V5W3 (P4/mmm)
functional: LDA
density of electronic states g(E) within roughly 0.2 eV on either side of the Fermi level: 1.109 states/eV per atom